Simulation summary

At the r2SCAN meta-GGA level, the (110) surface of Y4HfN5 (space group I4) (ending in Y over N) shows an average surface stress (f_xx + f_yy)/2 (positive in tension) of 1.7 N/m.
According to r2SCAN meta-GGA, the (112) surface of TiCuGe2 (space group P4/nmm) (ending in Ge over Ti2Cu2Ge2) has an average surface stress (f_xx + f_yy)/2 (positive in tension) of 2.4 N/m.
At the r2SCAN meta-GGA level, the (11-20) surface plane of hcp YH3 (space group P63cm, #185) (top layer half a layer of H, then 3 H) shows an average surface stress (f_xx + f_yy)/2 (positive in tension) of 1.4 N/m.
At the r2SCAN meta-GGA level, the (101) surface plane of LaIr2Ga2 (space group I4/mmm, #139) (top layer half a layer of La, then Ir) shows an average surface stress (f_xx + f_yy)/2 (positive in tension) of 0.1 N/m.
At the r2SCAN meta-GGA level, the (101) surface plane of ThCr2Si2-type SrCo2Si2 (top layer Si, then Co) shows an average surface stress (f_xx + f_yy)/2 (positive in tension) of -0.1 N/m.
At the r2SCAN+rVV10 level, the (010) surface plane of Ba3Al2S6 (space group C2/c, #15) (top layer Ba, then 2 S) shows an average surface stress (f_xx + f_yy)/2 (positive in tension) of 0.4 N/m.
According to r2SCAN meta-GGA, the (100) surface plane of Pt7Zn12 (space group Pbam, #55) (top layer half a layer of Zn, then Zn, Zn, 3 Zn, 2 Pt, 3 Pt, 2 Pt, 3 Zn, Zn, Zn and 2 Zn) has an average surface stress (f_xx + f_yy)/2 (positive in tension) of 2.7 N/m.
At the r2SCAN meta-GGA level, the (101) surface of BaSrTi2O6 (space group P4/mmm) (ending in half a plane of SrO over TiO2) shows an average surface stress (f_xx + f_yy)/2 (positive in tension) of -1.1 N/m.
According to r2SCAN meta-GGA, the (10-10) surface plane of Y3AgAu2In3 (space group P-62m, #189) (top layer half a layer of YAgIn, then In) has an average surface stress (f_xx + f_yy)/2 (positive in tension) of 1.2 N/m.
According to r2SCAN meta-GGA, the (100) surface plane of UGeS (space group P4/nmm, #129) (top layer half a layer of UGeS, then UGeS) has an average surface stress (f_xx + f_yy)/2 (positive in tension) of 1.0 N/m.
At the r2SCAN meta-GGA level, the (110) surface plane of filled beta-manganese Mo3Co2N (top layer half a layer of Mo2N2, then Mo) shows an average surface stress (f_xx + f_yy)/2 (positive in tension) of 1.0 N/m.
At the r2SCAN meta-GGA level, the (001) surface plane of Hf2Pt3 (space group I4/mmm, #139) (top layer half a layer of Pt, then Hf) shows an average surface stress (f_xx + f_yy)/2 (positive in tension) of 1.7 N/m.
At the r2SCAN meta-GGA level, the (111) surface of Cr2C (space group Pbcn) (ending in Cr over Cr and Cr) shows an average surface stress (f_xx + f_yy)/2 (positive in tension) of 1.7 N/m.
At the r2SCAN meta-GGA level, the (0001) surface of LiErSe2 (space group R-3m) (ending in half a plane of Li over Se) (remark: 4f levels left out) shows an average surface stress (f_xx + f_yy)/2 (positive in tension) of -0.4 N/m.
According to r2SCAN+rVV10, the (111) surface of GeAsTe2 (space group Pmmm) (ending in half a plane of AsTe over GeTe) has an average surface stress (f_xx + f_yy)/2 (positive in tension) of 0.1 N/m.
At the r2SCAN meta-GGA level, the (010) surface plane of Cu2Nb8O21 (space group C2/m, #12) (top layer half a layer of Cu, then 6 O) shows an average surface stress (f_xx + f_yy)/2 (positive in tension) of 1.3 N/m.